Calculated properties

[WF(OH)3(H2O)2](aq) (distorted octahedral, triplet) was studied in B3LYP-D4/C-PCM with no outer waters, where its bond length from W to F equals 2.006 Å, its shortest bond length from W to hydroxide equals 1.943 Å, its longest bond length from W to hydroxide equals 1.981 Å, its shortest bond length from W to water equals 2.198 Å and its longest bond length from W to water equals 2.299 Å.